Simulation summary

At the HSE06-D3(BJ)//r2SCAN+rVV10 level, the reaction C3H8(g) → CH(CH3)2* + H* (dissociative adsorption; CH(CH3)2 goes to the Si atom and H to the C atom) at an atom of a step's edge and the lower terrace's nearest (bare Si and bare C) on otherwise H-covered 4H-SiC(000-1) with bilayer steps (2.62 nm² cell) (remark: not checked against measurements) shows an adsorption energy before reaction (negative if bound) of -0.43 eV and an energy change on going from the separated reactants to the product of -2.85 eV.